Formula  Space group  System  Theory  Remark  Result
Ni$_2$ZnGe(100)  Fm$\bar{3}$m  top layer half a plane of ZnGe, then 2 Ni  r²SCAN  -  tensile surface stress τ averaged over in-plane directions 2.2 N/m
Ti$_4$ZnN$_2$(001)  Cmcm  top layer Ti, then N  r²SCAN  -  E$_{vac}$ − E$_F$ 3.6 eV
Ba$_5$Sn$_3$(112)  I4/mcm  top layer Ba, then 2 Ba  r²SCAN  -  E$_{vac}$ − E$_F$ 2.2 eV
ScSbTe$_3$(101)  Pnma  top layer Sb, then half a plane of Te and Te, from the bulk band edges  HSE06  -  electron affinity (EA) 3.4 eV
NiPSe3  C2/m  (131) surface, ending in P over Ni2Se6  r2SCAN+rVV10  -  energy of occupied surface states above the valence band maximum 0.13 eV; unoccupied surface-state depth (E$_c$ − E$_{ss}$) 0.61 eV; tensile surface stress τ averaged over in-plane directions 1.0 N/m
GdTaO$_4$(010)  P2/c  top layer 2 O, then Gd, from the bulk band edges  HSE06  -  IP 8.5 eV
orthorhombic cordierite Mg$_2$Al$_4$Si$_5$O$_{18}$  -  aluminum-on-silicon antisite, site 4a at 0 0 0.25  r2SCAN with HSE06 band edges  further charges may be stable  number of unpaired electrons in the 0 charge state 1; number of unpaired electrons in the -1 charge state 0.00
V2Ru3Zn  P4/mmm  (100) surface, ending in half a plane of Ru over V2Zn  r²SCAN  -  outward relaxation of surface Ru atoms relative to the slab center -0.20 Å
Ba$_6$Si$_2$O(001)  P2$_1$/c  top layer O, then 2 Ba and, on the other side, top layer 2 Ba, then Ba  r²SCAN  -  average surface energy 0.43 J m-2; tensile surface stress averaged over both faces and all in-plane directions 0.0 N/m
β-Ba$_2$TiO$_4$(001)  -  top layer Ba, then O, from the bulk band edges  r²SCAN  -  IP 4.4 eV
Ga$_2$AlN$_3$(010)  Imm2  top layer GaN, then AlN, from the bulk band edges  r²SCAN  -  electron affinity (EA) 3.3 eV
Ir$_3$Si$_5$  P2$_1$/c  -  r2SCAN with HSE06 band edges  -  Fermi-level limit for hole doping measured upward from the top of the valence band 0.05 eV; n-type pinning energy below the conduction band minimum 0.26 eV
Mg$_2$V$_2$O$_7$(001)  C2/c  top layer Mg, then O, from the bulk band edges  HSE06  -  IP 8.7 eV
CdZnGe$_2$P$_4$  I$\bar{4}$  zinc vacancy defect  r2SCAN with HSE06 band edges  further charges may be stable  luminescence band width at room temperature for capture of an electron by the defect with charge +1 0.24 eV
Ca2Ir5B4  Fmmm  (001) surface, ending in 3 Ir over 2 B  r²SCAN  -  E$_{vac}$ − E$_F$ 4.7 eV
TlBe$_2$(BO$_3$)F$_2$(01$\bar{1}$2)  R32  top layer F, then Be  r²SCAN  -  surface energy 0.6 J m-2
TiV$_3$O$_8$(001)  Cm  top layer O, then O, VO and Ti  r²SCAN  -  E$_{vac}$ − E$_F$ 4.8 eV
Sr2In2O5  C2/m  Sn on In's site  DD-RSH-CAM  -  (1+/0) defect level above the top of the valence band 4.15 eV; (1+/0) defect level below the bottom of the conduction band 0.02 eV
UFe₈Al₄  No. 139  (100) surface plane, Al termination above Fe and, on the other side, UFe₂Al₂ termination above Al  r²SCAN  -  average surface energy 1.93 J m-2; tensile surface stress averaged over both faces and all in-plane directions 0.6 N/m
CdZnSe2  R3m  Nd on Cd's site, in the growth that favours it most  r2SCAN+rVV10 with HSE06 band edges  -  formation energy E$_f$ of the defect with charge +1 for a Fermi level at the top of the valence band 0.23 eV; formation energy E$_f$ of the defect with charge 0 for a Fermi level at the top of the valence band 1.94 eV
YI$_3$(10$\bar{1}$7)  R$\bar{3}$  top layer I, then I and Y  r2SCAN+rVV10  -  surface energy 0.2 J m-2
RbLaW2O8  C2/m  La on W's site, site 4h at 0 0.34 0.5  r2SCAN with HSE06 band edges  -  (2-/3-) defect level above the top of the valence band 2.62 eV; (2-/3-) defect level below the bottom of the conduction band 2.58 eV
VSbS$_4$  C2/m  -  r2SCAN+rVV10  -  layer height h from lowest to highest nucleus 2.87 Å; centre-to-centre layer separation in the crystal 5.79 Å; shortest interlayer contact distance d$_{min}$ 3.52 Å
cubic perovskite BaZrO$_3$  -  oxygen interstitial, in the growth that favours it most  r2SCAN with HSE06 band edges  further charges may be stable  defect formation energy at mid-gap 2.08 eV
BaZn$_2$(AsO$_4$)$_2$  P2$_1$/c  arsenic-site molybdenum, site 4e at 0.45 0.7 0.07, in the growth that favours it most  r2SCAN with HSE06 band edges  -  formation energy E$_f$ of the defect with charge +1 for a Fermi level at the top of the valence band -2.62 eV; formation energy E$_f$ of the defect with charge 0 for a Fermi level at the top of the valence band 1.66 eV; formation energy E$_f$ of the defect with charge -1 for a Fermi level at the top of the valence band 6.92 eV
MnPt$_2$Te$_6$  C2/m  -  r2SCAN+rVV10  -  net magnetization 0.4 μB per atom
La$_5$NiGa$_2$(110)  Pbam  top layer La, then La and 2 Ni  r²SCAN  -  E$_{vac}$ − E$_F$ 2.8 eV
Bi$_2$GeO$_5$  Cmc2$_1$  bismuth-site lead  DD-RSH-CAM  -  (1+/1-) defect level above the top of the valence band 1.68 eV; (1+/1-) defect level below the bottom of the conduction band 3.20 eV
KLi$_4$NbO$_5$  P$\bar{1}$  niobium-site tungsten  HSE06  -  (1+/0) defect level above the top of the valence band 3.91 eV; (1+/0) defect level below the bottom of the conduction band 1.68 eV; (0/1-) defect level above the top of the valence band 4.96 eV; (0/1-) defect level below the bottom of the conduction band 0.63 eV
ordered Hg$_{0.25}$Cd$_{0.75}$Se  P$\bar{4}$3m  cadmium-site lithium  HSE06  -  (1+/1-) defect level above the top of the valence band 0.24 eV; (1+/1-) defect level below the bottom of the conduction band 0.83 eV
Sr$_2$MnGe$_2$O$_7$(101)  P$\bar{4}$2$_1$m  top layer O (out of GeO$_2$), then Sr, O, GeO (out of GeO$_2$) and O, from the bulk band edges  r2SCAN+U  -  IP 4.9 eV
GeV$_4$S$_8$(001)  I$\bar{4}$m2  top layer 4 S, then 2 V  r²SCAN  -  surface energy 0.3 J m-2